ZnBeS2 (P-4m2), temperature: 300, grain: 20, mass of: Be, mass: 65.4
functional: Boltzmann equation in r²SCAN, with Be's mass set to 65.4
Tr(κ_ph)/3 at room temperature from the phonon Boltzmann equation at the r2SCAN level, with one atomic species assigned a different mass: 25.57 W/m·K
largest principal value of the r2SCAN BTE lattice thermal conductivity tensor at room temperature with the mass of one element artificially altered: 26.80 W/m·K
lattice thermal conductivity along the least conductive direction at room temperature (BTE, r2SCAN, one element's atomic mass modified): 23.11 W/m·K
lattice thermal conductivity anisotropy κ_max/κ_min at room temperature with one element's mass changed (BTE, r2SCAN): 1.16
mean phonon thermal conductivity of the isotopically pure crystal at room temperature from the Boltzmann transport equation in r2SCAN, with the mass of one element altered: 26.32 W/m·K
mean relative phonon linewidth at room temperature (BTE, r2SCAN, one element's mass changed): 1.26 %

BaSr2Nb4O8Te (P2_1/m), temperature: 300, mass of: Ba, mass: 40.1
functional: Boltzmann equation in r²SCAN, with Ba's mass set to 40.1
Tr(κ_ph)/3 at room temperature from the phonon Boltzmann equation at the r2SCAN level, with one atomic species assigned a different mass: 7.17 W/m·K
largest principal value of the r2SCAN BTE lattice thermal conductivity tensor at room temperature with the mass of one element artificially altered: 10.15 W/m·K
lattice thermal conductivity along the least conductive direction at room temperature (BTE, r2SCAN, one element's atomic mass modified): 1.74 W/m·K
lattice thermal conductivity anisotropy κ_max/κ_min at room temperature with one element's mass changed (BTE, r2SCAN): 5.81
mean phonon thermal conductivity of the isotopically pure crystal at room temperature from the Boltzmann transport equation in r2SCAN, with the mass of one element altered: 7.22 W/m·K
mean relative phonon linewidth at room temperature (BTE, r2SCAN, one element's mass changed): 0.88 %

Sc2HfO5 (Cmcm), temperature: 300, mass of: Hf, mass: 45.0
functional: Boltzmann equation in r²SCAN, with Hf's mass set to 45
Tr(κ_ph)/3 at room temperature from the phonon Boltzmann equation at the r2SCAN level, with one atomic species assigned a different mass: 15.23 W/m·K
largest principal value of the r2SCAN BTE lattice thermal conductivity tensor at room temperature with the mass of one element artificially altered: 17.20 W/m·K
lattice thermal conductivity along the least conductive direction at room temperature (BTE, r2SCAN, one element's atomic mass modified): 13.10 W/m·K
lattice thermal conductivity anisotropy κ_max/κ_min at room temperature with one element's mass changed (BTE, r2SCAN): 1.31
mean phonon thermal conductivity of the isotopically pure crystal at room temperature from the Boltzmann transport equation in r2SCAN, with the mass of one element altered: 15.24 W/m·K
mean relative phonon linewidth at room temperature (BTE, r2SCAN, one element's mass changed): 1.40 %

cubic spinel Zn2GeO4 (Fd-3m), temperature: 300, mass of: Zn, mass: 24.3
functional: Boltzmann equation in r²SCAN, with Zn's mass set to 24.3
Tr(κ_ph)/3 at room temperature from the phonon Boltzmann equation at the r2SCAN level, with one atomic species assigned a different mass: 14.50 W/m·K
largest principal value of the r2SCAN BTE lattice thermal conductivity tensor at room temperature with the mass of one element artificially altered: 14.50 W/m·K
lattice thermal conductivity along the least conductive direction at room temperature (BTE, r2SCAN, one element's atomic mass modified): 14.50 W/m·K
lattice thermal conductivity anisotropy κ_max/κ_min at room temperature with one element's mass changed (BTE, r2SCAN): 1.00
mean phonon thermal conductivity of the isotopically pure crystal at room temperature from the Boltzmann transport equation in r2SCAN, with the mass of one element altered: 14.75 W/m·K
mean relative phonon linewidth at room temperature (BTE, r2SCAN, one element's mass changed): 1.93 %

ScTa3S6 (R32), temperature: 300, mass of: Ta, mass: 92.9
functional: Boltzmann equation in r²SCAN, with Ta's mass set to 92.9
Tr(κ_ph)/3 at room temperature from the phonon Boltzmann equation at the r2SCAN level, with one atomic species assigned a different mass: 23.33 W/m·K
largest principal value of the r2SCAN BTE lattice thermal conductivity tensor at room temperature with the mass of one element artificially altered: 29.61 W/m·K
lattice thermal conductivity along the least conductive direction at room temperature (BTE, r2SCAN, one element's atomic mass modified): 10.78 W/m·K
lattice thermal conductivity anisotropy κ_max/κ_min at room temperature with one element's mass changed (BTE, r2SCAN): 2.75
mean phonon thermal conductivity of the isotopically pure crystal at room temperature from the Boltzmann transport equation in r2SCAN, with the mass of one element altered: 23.50 W/m·K
mean relative phonon linewidth at room temperature (BTE, r2SCAN, one element's mass changed): 0.42 %

ZrAuGa (F-43m), temperature: 300, mass of: Ga, mass: 204.0
functional: Boltzmann equation in r²SCAN, with Ga's mass set to 204
Tr(κ_ph)/3 at room temperature from the phonon Boltzmann equation at the r2SCAN level, with one atomic species assigned a different mass: 15.48 W/m·K
largest principal value of the r2SCAN BTE lattice thermal conductivity tensor at room temperature with the mass of one element artificially altered: 15.48 W/m·K
lattice thermal conductivity along the least conductive direction at room temperature (BTE, r2SCAN, one element's atomic mass modified): 15.48 W/m·K
lattice thermal conductivity anisotropy κ_max/κ_min at room temperature with one element's mass changed (BTE, r2SCAN): 1.00
mean phonon thermal conductivity of the isotopically pure crystal at room temperature from the Boltzmann transport equation in r2SCAN, with the mass of one element altered: 16.03 W/m·K
mean relative phonon linewidth at room temperature (BTE, r2SCAN, one element's mass changed): 0.49 %

PdF2 (Pa-3), temperature: 300, mass of: Pd, mass: 54.9
functional: Boltzmann equation in r²SCAN, with Pd's mass set to 54.9
remark: without scattering by spins
Tr(κ_ph)/3 at room temperature from the phonon Boltzmann equation at the r2SCAN level, with one atomic species assigned a different mass: 10.61 W/m·K
largest principal value of the r2SCAN BTE lattice thermal conductivity tensor at room temperature with the mass of one element artificially altered: 10.61 W/m·K
lattice thermal conductivity along the least conductive direction at room temperature (BTE, r2SCAN, one element's atomic mass modified): 10.61 W/m·K
lattice thermal conductivity anisotropy κ_max/κ_min at room temperature with one element's mass changed (BTE, r2SCAN): 1.00
mean phonon thermal conductivity of the isotopically pure crystal at room temperature from the Boltzmann transport equation in r2SCAN, with the mass of one element altered: 10.71 W/m·K
κ_L along a at room temperature (BTE, r2SCAN, one element's mass modified): 10.61 W/m·K

Cs2Ba4Zn5Sn29 (R3), temperature: 300, mass of: Ba, mass: 39.0
functional: Boltzmann equation in r²SCAN+rVV10, with Ba's mass set to 39
Tr(κ_ph)/3 at room temperature from the phonon Boltzmann equation at the r2SCAN level, with one atomic species assigned a different mass: 0.43 W/m·K
largest principal value of the r2SCAN BTE lattice thermal conductivity tensor at room temperature with the mass of one element artificially altered: 0.43 W/m·K
lattice thermal conductivity along the least conductive direction at room temperature (BTE, r2SCAN, one element's atomic mass modified): 0.42 W/m·K
lattice thermal conductivity anisotropy κ_max/κ_min at room temperature with one element's mass changed (BTE, r2SCAN): 1.03
mean phonon thermal conductivity of the isotopically pure crystal at room temperature from the Boltzmann transport equation in r2SCAN, with the mass of one element altered: 0.43 W/m·K
mean relative phonon linewidth at room temperature (BTE, r2SCAN, one element's mass changed): 4.00 %

Ag2SiO3 (P212121), temperature: 300, mass of: Si, mass: 72.6
functional: Boltzmann equation in r²SCAN, with Si's mass set to 72.6
Tr(κ_ph)/3 at room temperature from the phonon Boltzmann equation at the r2SCAN level, with one atomic species assigned a different mass: 1.43 W/m·K
largest principal value of the r2SCAN BTE lattice thermal conductivity tensor at room temperature with the mass of one element artificially altered: 1.77 W/m·K
lattice thermal conductivity along the least conductive direction at room temperature (BTE, r2SCAN, one element's atomic mass modified): 1.12 W/m·K
lattice thermal conductivity anisotropy κ_max/κ_min at room temperature with one element's mass changed (BTE, r2SCAN): 1.58
mean phonon thermal conductivity of the isotopically pure crystal at room temperature from the Boltzmann transport equation in r2SCAN, with the mass of one element altered: 1.45 W/m·K
mean relative phonon linewidth at room temperature (BTE, r2SCAN, one element's mass changed): 4.11 %

Ba3V2S8 (I-43d), temperature: 300, mass of: S, mass: 79.0
functional: Boltzmann equation in r²SCAN, with S's mass set to 79
Tr(κ_ph)/3 at room temperature from the phonon Boltzmann equation at the r2SCAN level, with one atomic species assigned a different mass: 0.35 W/m·K
largest principal value of the r2SCAN BTE lattice thermal conductivity tensor at room temperature with the mass of one element artificially altered: 0.35 W/m·K
lattice thermal conductivity along the least conductive direction at room temperature (BTE, r2SCAN, one element's atomic mass modified): 0.35 W/m·K
lattice thermal conductivity anisotropy κ_max/κ_min at room temperature with one element's mass changed (BTE, r2SCAN): 1.00
mean phonon thermal conductivity of the isotopically pure crystal at room temperature from the Boltzmann transport equation in r2SCAN, with the mass of one element altered: 0.35 W/m·K
mean relative phonon linewidth at room temperature (BTE, r2SCAN, one element's mass changed): 4.39 %

Be7GeN6 (C222), temperature: 300, mass of: Ge, mass: 28.1
functional: Boltzmann equation in r²SCAN, with Ge's mass set to 28.1
Tr(κ_ph)/3 at room temperature from the phonon Boltzmann equation at the r2SCAN level, with one atomic species assigned a different mass: 45.16 W/m·K
largest principal value of the r2SCAN BTE lattice thermal conductivity tensor at room temperature with the mass of one element artificially altered: 48.88 W/m·K
lattice thermal conductivity along the least conductive direction at room temperature (BTE, r2SCAN, one element's atomic mass modified): 41.28 W/m·K
lattice thermal conductivity anisotropy κ_max/κ_min at room temperature with one element's mass changed (BTE, r2SCAN): 1.18
mean phonon thermal conductivity of the isotopically pure crystal at room temperature from the Boltzmann transport equation in r2SCAN, with the mass of one element altered: 45.93 W/m·K
mean relative phonon linewidth at room temperature (BTE, r2SCAN, one element's mass changed): 0.56 %

AlGe2Si2As (P3m1), temperature: 300, mass of: Si, mass: 56.0
functional: Boltzmann equation in r²SCAN, with Si's mass set to 56
Tr(κ_ph)/3 at room temperature from the phonon Boltzmann equation at the r2SCAN level, with one atomic species assigned a different mass: 61.36 W/m·K
largest principal value of the r2SCAN BTE lattice thermal conductivity tensor at room temperature with the mass of one element artificially altered: 64.02 W/m·K
lattice thermal conductivity along the least conductive direction at room temperature (BTE, r2SCAN, one element's atomic mass modified): 56.05 W/m·K
lattice thermal conductivity anisotropy κ_max/κ_min at room temperature with one element's mass changed (BTE, r2SCAN): 1.14
mean phonon thermal conductivity of the isotopically pure crystal at room temperature from the Boltzmann transport equation in r2SCAN, with the mass of one element altered: 66.53 W/m·K
mean relative phonon linewidth at room temperature (BTE, r2SCAN, one element's mass changed): 0.36 %

HfW3O8 (P3m1), temperature: 300, mass of: Hf, mass: 28.0
functional: Boltzmann equation in r²SCAN, with Hf's mass set to 28
Tr(κ_ph)/3 at room temperature from the phonon Boltzmann equation at the r2SCAN level, with one atomic species assigned a different mass: 19.88 W/m·K
largest principal value of the r2SCAN BTE lattice thermal conductivity tensor at room temperature with the mass of one element artificially altered: 22.73 W/m·K
lattice thermal conductivity along the least conductive direction at room temperature (BTE, r2SCAN, one element's atomic mass modified): 14.19 W/m·K
lattice thermal conductivity anisotropy κ_max/κ_min at room temperature with one element's mass changed (BTE, r2SCAN): 1.60
mean phonon thermal conductivity of the isotopically pure crystal at room temperature from the Boltzmann transport equation in r2SCAN, with the mass of one element altered: 20.07 W/m·K
mean relative phonon linewidth at room temperature (BTE, r2SCAN, one element's mass changed): 0.82 %

KTlIn2Te4 (I422), temperature: 300, mass of: K, mass: 204.4
functional: Boltzmann equation in r²SCAN+rVV10, with K's mass set to 204.4
Tr(κ_ph)/3 at room temperature from the phonon Boltzmann equation at the r2SCAN level, with one atomic species assigned a different mass: 0.59 W/m·K
largest principal value of the r2SCAN BTE lattice thermal conductivity tensor at room temperature with the mass of one element artificially altered: 1.06 W/m·K
lattice thermal conductivity along the least conductive direction at room temperature (BTE, r2SCAN, one element's atomic mass modified): 0.35 W/m·K
lattice thermal conductivity anisotropy κ_max/κ_min at room temperature with one element's mass changed (BTE, r2SCAN): 3.01
mean phonon thermal conductivity of the isotopically pure crystal at room temperature from the Boltzmann transport equation in r2SCAN, with the mass of one element altered: 0.59 W/m·K
mean relative phonon linewidth at room temperature (BTE, r2SCAN, one element's mass changed): 4.28 %

ZnBe4Se5 (I-4m2), temperature: 300, grain: 20, mass of: Zn, mass: 9.0
functional: Boltzmann equation in r²SCAN, with Zn's mass set to 9
Tr(κ_ph)/3 at room temperature from the phonon Boltzmann equation at the r2SCAN level, with one atomic species assigned a different mass: 54.18 W/m·K
largest principal value of the r2SCAN BTE lattice thermal conductivity tensor at room temperature with the mass of one element artificially altered: 62.95 W/m·K
lattice thermal conductivity along the least conductive direction at room temperature (BTE, r2SCAN, one element's atomic mass modified): 36.65 W/m·K
lattice thermal conductivity anisotropy κ_max/κ_min at room temperature with one element's mass changed (BTE, r2SCAN): 1.72
mean phonon thermal conductivity of the isotopically pure crystal at room temperature from the Boltzmann transport equation in r2SCAN, with the mass of one element altered: 89.12 W/m·K
mean relative phonon linewidth at room temperature (BTE, r2SCAN, one element's mass changed): 0.33 %

TiPdPb (F-43m), temperature: 300, mass of: Pb, mass: 118.7
functional: Boltzmann equation in r²SCAN, with Pb's mass set to 118.7
Tr(κ_ph)/3 at room temperature from the phonon Boltzmann equation at the r2SCAN level, with one atomic species assigned a different mass: 9.99 W/m·K
largest principal value of the r2SCAN BTE lattice thermal conductivity tensor at room temperature with the mass of one element artificially altered: 9.99 W/m·K
lattice thermal conductivity along the least conductive direction at room temperature (BTE, r2SCAN, one element's atomic mass modified): 9.99 W/m·K
lattice thermal conductivity anisotropy κ_max/κ_min at room temperature with one element's mass changed (BTE, r2SCAN): 1.00
mean phonon thermal conductivity of the isotopically pure crystal at room temperature from the Boltzmann transport equation in r2SCAN, with the mass of one element altered: 10.27 W/m·K
mean relative phonon linewidth at room temperature (BTE, r2SCAN, one element's mass changed): 0.90 %

Mg2Al2Ta2O9 (P-3c1), temperature: 300, mass of: Ta, mass: 26.0
functional: Boltzmann equation in r²SCAN, with Ta's mass set to 26
Tr(κ_ph)/3 at room temperature from the phonon Boltzmann equation at the r2SCAN level, with one atomic species assigned a different mass: 10.80 W/m·K
largest principal value of the r2SCAN BTE lattice thermal conductivity tensor at room temperature with the mass of one element artificially altered: 12.98 W/m·K
lattice thermal conductivity along the least conductive direction at room temperature (BTE, r2SCAN, one element's atomic mass modified): 9.71 W/m·K
lattice thermal conductivity anisotropy κ_max/κ_min at room temperature with one element's mass changed (BTE, r2SCAN): 1.34
mean phonon thermal conductivity of the isotopically pure crystal at room temperature from the Boltzmann transport equation in r2SCAN, with the mass of one element altered: 10.94 W/m·K
mean relative phonon linewidth at room temperature (BTE, r2SCAN, one element's mass changed): 1.34 %

WSi2As2P2 (R3m), temperature: 300, mass of: W, mass: 31.0
functional: Boltzmann equation in r²SCAN+rVV10, with W's mass set to 31
Tr(κ_ph)/3 at room temperature from the phonon Boltzmann equation at the r2SCAN level, with one atomic species assigned a different mass: 62.37 W/m·K
largest principal value of the r2SCAN BTE lattice thermal conductivity tensor at room temperature with the mass of one element artificially altered: 90.93 W/m·K
lattice thermal conductivity along the least conductive direction at room temperature (BTE, r2SCAN, one element's atomic mass modified): 5.23 W/m·K
lattice thermal conductivity anisotropy κ_max/κ_min at room temperature with one element's mass changed (BTE, r2SCAN): 17.38
mean phonon thermal conductivity of the isotopically pure crystal at room temperature from the Boltzmann transport equation in r2SCAN, with the mass of one element altered: 62.95 W/m·K
mean relative phonon linewidth at room temperature (BTE, r2SCAN, one element's mass changed): 0.31 %

Ba4ZrN4 (P-1), temperature: 300, mass of: N, mass: 127.6
functional: Boltzmann equation in r²SCAN, with N's mass set to 127.6
Tr(κ_ph)/3 at room temperature from the phonon Boltzmann equation at the r2SCAN level, with one atomic species assigned a different mass: 0.60 W/m·K
largest principal value of the r2SCAN BTE lattice thermal conductivity tensor at room temperature with the mass of one element artificially altered: 0.70 W/m·K
lattice thermal conductivity along the least conductive direction at room temperature (BTE, r2SCAN, one element's atomic mass modified): 0.55 W/m·K
lattice thermal conductivity anisotropy κ_max/κ_min at room temperature with one element's mass changed (BTE, r2SCAN): 1.28
mean phonon thermal conductivity of the isotopically pure crystal at room temperature from the Boltzmann transport equation in r2SCAN, with the mass of one element altered: 0.61 W/m·K
mean relative phonon linewidth at room temperature (BTE, r2SCAN, one element's mass changed): 7.28 %

MgAlSiP3 (C222), temperature: 300, mass of: Si, mass: 72.6
functional: Boltzmann equation in r²SCAN, with Si's mass set to 72.6
Tr(κ_ph)/3 at room temperature from the phonon Boltzmann equation at the r2SCAN level, with one atomic species assigned a different mass: 27.48 W/m·K
largest principal value of the r2SCAN BTE lattice thermal conductivity tensor at room temperature with the mass of one element artificially altered: 31.69 W/m·K
lattice thermal conductivity along the least conductive direction at room temperature (BTE, r2SCAN, one element's atomic mass modified): 24.73 W/m·K
lattice thermal conductivity anisotropy κ_max/κ_min at room temperature with one element's mass changed (BTE, r2SCAN): 1.28
mean phonon thermal conductivity of the isotopically pure crystal at room temperature from the Boltzmann transport equation in r2SCAN, with the mass of one element altered: 28.14 W/m·K
mean relative phonon linewidth at room temperature (BTE, r2SCAN, one element's mass changed): 0.49 %

TlIn3S3 (Pnnm), temperature: 300, mass of: Tl, mass: 114.8
functional: Boltzmann equation in r²SCAN+rVV10, with Tl's mass set to 114.8
Tr(κ_ph)/3 at room temperature from the phonon Boltzmann equation at the r2SCAN level, with one atomic species assigned a different mass: 1.42 W/m·K
largest principal value of the r2SCAN BTE lattice thermal conductivity tensor at room temperature with the mass of one element artificially altered: 2.27 W/m·K
lattice thermal conductivity along the least conductive direction at room temperature (BTE, r2SCAN, one element's atomic mass modified): 0.79 W/m·K
lattice thermal conductivity anisotropy κ_max/κ_min at room temperature with one element's mass changed (BTE, r2SCAN): 2.87
mean phonon thermal conductivity of the isotopically pure crystal at room temperature from the Boltzmann transport equation in r2SCAN, with the mass of one element altered: 1.42 W/m·K
mean relative phonon linewidth at room temperature (BTE, r2SCAN, one element's mass changed): 2.50 %

GaIrTeO6 (P4_2nm), temperature: 300, mass of: Ir, mass: 114.8
functional: Boltzmann equation in r²SCAN, with Ir's mass set to 114.8
remark: without scattering by electrons
Tr(κ_ph)/3 at room temperature from the phonon Boltzmann equation at the r2SCAN level, with one atomic species assigned a different mass: 23.17 W/m·K
largest principal value of the r2SCAN BTE lattice thermal conductivity tensor at room temperature with the mass of one element artificially altered: 27.46 W/m·K
lattice thermal conductivity along the least conductive direction at room temperature (BTE, r2SCAN, one element's atomic mass modified): 21.03 W/m·K
lattice thermal conductivity anisotropy κ_max/κ_min at room temperature with one element's mass changed (BTE, r2SCAN): 1.31
mean phonon thermal conductivity of the isotopically pure crystal at room temperature from the Boltzmann transport equation in r2SCAN, with the mass of one element altered: 23.57 W/m·K
κ_L along a at room temperature (BTE, r2SCAN, one element's mass modified): 21.03 W/m·K

ZnPt3O7 (R-3), temperature: 300, mass of: Pt, mass: 58.7
functional: Boltzmann equation in r²SCAN, with Pt's mass set to 58.7
Tr(κ_ph)/3 at room temperature from the phonon Boltzmann equation at the r2SCAN level, with one atomic species assigned a different mass: 35.63 W/m·K
largest principal value of the r2SCAN BTE lattice thermal conductivity tensor at room temperature with the mass of one element artificially altered: 49.13 W/m·K
lattice thermal conductivity along the least conductive direction at room temperature (BTE, r2SCAN, one element's atomic mass modified): 8.64 W/m·K
lattice thermal conductivity anisotropy κ_max/κ_min at room temperature with one element's mass changed (BTE, r2SCAN): 5.69
mean phonon thermal conductivity of the isotopically pure crystal at room temperature from the Boltzmann transport equation in r2SCAN, with the mass of one element altered: 36.40 W/m·K
mean relative phonon linewidth at room temperature (BTE, r2SCAN, one element's mass changed): 0.60 %

NaTmO2 (R-3m), temperature: 300, mass of: Na, mass: 4.0
functional: Boltzmann equation in r²SCAN, with Na's mass set to 4
Tr(κ_ph)/3 at room temperature from the phonon Boltzmann equation at the r2SCAN level, with one atomic species assigned a different mass: 16.85 W/m·K
largest principal value of the r2SCAN BTE lattice thermal conductivity tensor at room temperature with the mass of one element artificially altered: 22.76 W/m·K
lattice thermal conductivity along the least conductive direction at room temperature (BTE, r2SCAN, one element's atomic mass modified): 5.05 W/m·K
lattice thermal conductivity anisotropy κ_max/κ_min at room temperature with one element's mass changed (BTE, r2SCAN): 4.51
mean phonon thermal conductivity of the isotopically pure crystal at room temperature from the Boltzmann transport equation in r2SCAN, with the mass of one element altered: 16.86 W/m·K
mean relative phonon linewidth at room temperature (BTE, r2SCAN, one element's mass changed): 1.54 %

MgCdSb4 (F222), temperature: 300, mass of: Mg, mass: 112.4
functional: Boltzmann equation in r²SCAN+rVV10, with Mg's mass set to 112.4
Tr(κ_ph)/3 at room temperature from the phonon Boltzmann equation at the r2SCAN level, with one atomic species assigned a different mass: 1.87 W/m·K
largest principal value of the r2SCAN BTE lattice thermal conductivity tensor at room temperature with the mass of one element artificially altered: 2.55 W/m·K
lattice thermal conductivity along the least conductive direction at room temperature (BTE, r2SCAN, one element's atomic mass modified): 1.29 W/m·K
lattice thermal conductivity anisotropy κ_max/κ_min at room temperature with one element's mass changed (BTE, r2SCAN): 1.98
mean phonon thermal conductivity of the isotopically pure crystal at room temperature from the Boltzmann transport equation in r2SCAN, with the mass of one element altered: 1.88 W/m·K
mean relative phonon linewidth at room temperature (BTE, r2SCAN, one element's mass changed): 2.22 %

Be3CoSe4 (P-43m), temperature: 300, mass of: Co, mass: 65.4
functional: Boltzmann equation in r²SCAN, with Co's mass set to 65.4
remark: without scattering by spins
Tr(κ_ph)/3 at room temperature from the phonon Boltzmann equation at the r2SCAN level, with one atomic species assigned a different mass: 37.27 W/m·K
largest principal value of the r2SCAN BTE lattice thermal conductivity tensor at room temperature with the mass of one element artificially altered: 37.27 W/m·K
lattice thermal conductivity along the least conductive direction at room temperature (BTE, r2SCAN, one element's atomic mass modified): 37.27 W/m·K
lattice thermal conductivity anisotropy κ_max/κ_min at room temperature with one element's mass changed (BTE, r2SCAN): 1.00
mean phonon thermal conductivity of the isotopically pure crystal at room temperature from the Boltzmann transport equation in r2SCAN, with the mass of one element altered: 43.49 W/m·K
κ_L along a at room temperature (BTE, r2SCAN, one element's mass modified): 37.27 W/m·K

YTaNb2O6 (C222_1), temperature: 300, mass of: Ta, mass: 92.9
functional: Boltzmann equation in r²SCAN, with Ta's mass set to 92.9
Tr(κ_ph)/3 at room temperature from the phonon Boltzmann equation at the r2SCAN level, with one atomic species assigned a different mass: 27.71 W/m·K
largest principal value of the r2SCAN BTE lattice thermal conductivity tensor at room temperature with the mass of one element artificially altered: 37.55 W/m·K
lattice thermal conductivity along the least conductive direction at room temperature (BTE, r2SCAN, one element's atomic mass modified): 10.69 W/m·K
lattice thermal conductivity anisotropy κ_max/κ_min at room temperature with one element's mass changed (BTE, r2SCAN): 3.51
mean phonon thermal conductivity of the isotopically pure crystal at room temperature from the Boltzmann transport equation in r2SCAN, with the mass of one element altered: 27.74 W/m·K
mean relative phonon linewidth at room temperature (BTE, r2SCAN, one element's mass changed): 0.43 %

NdBiTeO6 (P2_12_12_1), temperature: 300, mass of: Nd, mass: 45.0
functional: Boltzmann equation in r²SCAN, with Nd's mass set to 45
Tr(κ_ph)/3 at room temperature from the phonon Boltzmann equation at the r2SCAN level, with one atomic species assigned a different mass: 1.85 W/m·K
largest principal value of the r2SCAN BTE lattice thermal conductivity tensor at room temperature with the mass of one element artificially altered: 1.88 W/m·K
lattice thermal conductivity along the least conductive direction at room temperature (BTE, r2SCAN, one element's atomic mass modified): 1.79 W/m·K
lattice thermal conductivity anisotropy κ_max/κ_min at room temperature with one element's mass changed (BTE, r2SCAN): 1.05
mean phonon thermal conductivity of the isotopically pure crystal at room temperature from the Boltzmann transport equation in r2SCAN, with the mass of one element altered: 1.86 W/m·K
mean relative phonon linewidth at room temperature (BTE, r2SCAN, one element's mass changed): 2.57 %

Ca2Pr3As4Br (R-3m), temperature: 300, mass of: Ca, mass: 173.0
functional: Boltzmann equation in r²SCAN+rVV10, with Ca's mass set to 173
remark: without scattering by electrons
Tr(κ_ph)/3 at room temperature from the phonon Boltzmann equation at the r2SCAN level, with one atomic species assigned a different mass: 2.95 W/m·K
largest principal value of the r2SCAN BTE lattice thermal conductivity tensor at room temperature with the mass of one element artificially altered: 3.87 W/m·K
lattice thermal conductivity along the least conductive direction at room temperature (BTE, r2SCAN, one element's atomic mass modified): 1.13 W/m·K
lattice thermal conductivity anisotropy κ_max/κ_min at room temperature with one element's mass changed (BTE, r2SCAN): 3.43
mean phonon thermal conductivity of the isotopically pure crystal at room temperature from the Boltzmann transport equation in r2SCAN, with the mass of one element altered: 3.00 W/m·K
κ_L along a at room temperature (BTE, r2SCAN, one element's mass modified): 3.87 W/m·K

ZnHfN2 (P3m1), temperature: 300, grain: 20, mass of: Hf, mass: 91.2
functional: Boltzmann equation in r²SCAN, with Hf's mass set to 91.2
Tr(κ_ph)/3 at room temperature from the phonon Boltzmann equation at the r2SCAN level, with one atomic species assigned a different mass: 9.26 W/m·K
largest principal value of the r2SCAN BTE lattice thermal conductivity tensor at room temperature with the mass of one element artificially altered: 10.01 W/m·K
lattice thermal conductivity along the least conductive direction at room temperature (BTE, r2SCAN, one element's atomic mass modified): 7.76 W/m·K
lattice thermal conductivity anisotropy κ_max/κ_min at room temperature with one element's mass changed (BTE, r2SCAN): 1.29
mean phonon thermal conductivity of the isotopically pure crystal at room temperature from the Boltzmann transport equation in r2SCAN, with the mass of one element altered: 9.39 W/m·K
mean relative phonon linewidth at room temperature (BTE, r2SCAN, one element's mass changed): 3.36 %

MgGa12O19 (R-3), temperature: 300, mass of: Mg, mass: 58.7
functional: Boltzmann equation in r²SCAN, with Mg's mass set to 58.7
Tr(κ_ph)/3 at room temperature from the phonon Boltzmann equation at the r2SCAN level, with one atomic species assigned a different mass: 7.37 W/m·K
largest principal value of the r2SCAN BTE lattice thermal conductivity tensor at room temperature with the mass of one element artificially altered: 7.80 W/m·K
lattice thermal conductivity along the least conductive direction at room temperature (BTE, r2SCAN, one element's atomic mass modified): 7.15 W/m·K
lattice thermal conductivity anisotropy κ_max/κ_min at room temperature with one element's mass changed (BTE, r2SCAN): 1.09
mean phonon thermal conductivity of the isotopically pure crystal at room temperature from the Boltzmann transport equation in r2SCAN, with the mass of one element altered: 7.40 W/m·K
mean relative phonon linewidth at room temperature (BTE, r2SCAN, one element's mass changed): 1.69 %

wurtzite-derived ZnSiN2, temperature: 300, grain: 20, mass of: Zn, mass: 28.1
functional: Boltzmann equation in r²SCAN, with Zn's mass set to 28.1
Tr(κ_ph)/3 at room temperature from the phonon Boltzmann equation at the r2SCAN level, with one atomic species assigned a different mass: 73.34 W/m·K
largest principal value of the r2SCAN BTE lattice thermal conductivity tensor at room temperature with the mass of one element artificially altered: 79.38 W/m·K
lattice thermal conductivity along the least conductive direction at room temperature (BTE, r2SCAN, one element's atomic mass modified): 68.17 W/m·K
lattice thermal conductivity anisotropy κ_max/κ_min at room temperature with one element's mass changed (BTE, r2SCAN): 1.16
mean phonon thermal conductivity of the isotopically pure crystal at room temperature from the Boltzmann transport equation in r2SCAN, with the mass of one element altered: 75.23 W/m·K
mean relative phonon linewidth at room temperature (BTE, r2SCAN, one element's mass changed): 0.59 %